Simulation summary

We ran ωB97X-D3(BJ) on gaseous SnCl2Br⁺ (singlet, cation of: bromodichlorotin) and found that its harmonic frequency 1 of 6 (lowest to highest) is 84 1/cm, its harmonic frequency 2 of 6 (lowest to highest) is 103 1/cm, its harmonic frequency 3 of 6 (lowest to highest) is 105 1/cm, its harmonic frequency 4 of 6 (lowest to highest) is 308 1/cm, its harmonic frequency 5 of 6 (lowest to highest) is 446 1/cm and its harmonic frequency 6 of 6 (lowest to highest) is 474 1/cm. We ran r2SCAN ΔSCF on r2SCAN+rVV10 geometries on an N atom (bonded to 2 H and C, and to Cu of the surface) of intact adsorbed aniline on bare Cu(111) (coverage 1.14 per nm²) (remark: not checked against measurements) and found that its core-level N 1s binding-energy shift (relative to N bonded to 2 H and C in gaseous aniline, after adding the adsorbate-free surface's work function) is -0.18 eV, its initial-state part of the N 1s shift (relative to N bonded to 2 H and C in gaseous aniline, after adding the adsorbate-free surface's work function) is 2.38 eV and its final-state (screening) part of the N 1s shift (relative to N bonded to 2 H and C in gaseous aniline, after adding the adsorbate-free surface's work function) is -2.56 eV. When a C atom (in C8H10O2Ru; bonded to 3 H and C; one of 2 alike) of reacted tricarbonyl(2,3-dimethylbutadiene)ruthenium (split into C8H10O2Ru (on Al and Ru) and CO (on Ru)) on bare RuAl(110) (coverage 1.00 per nm²) is calculated with r2SCAN ΔSCF on r2SCAN+rVV10 geometries (remark: not checked against measurements; other products may be lower), the initial-state part of the C 1s shift (relative to C bonded to 3 H and C in gaseous Ru(dmbd)(CO)3, after adding the adsorbate-free surface's work function) is -0.03 eV. We ran PBE0-D3(BJ)//ωB97X-D3(BJ) on the gas-phase dissociative electron attachment e⁻ + RuCpH(CO)2 → RuH(CO)2 + Cp⁻ (remark: not checked against measurements) and found that its thermochemical threshold at 0 K is 2.75 eV.